{"formula": "A15 V3Pt", "xc": "WC", "mean density of states in a window of roughly ±0.4 eV centred on E_F [states/eV per atom]": 1.257}
{"formula": "Ba2PoMnO6", "sg": "Fm-3m", "case": "(110) surface, 5.8 Å film", "xc": "r2SCAN meta-GGA", "remark": "not the ground state", "nearest-neighbor distance averaged over all atoms [Å]": 2.024, "slab thickness between the outermost nuclei [Å]": 5.142, "shortest interatomic distance [Å]": 1.685}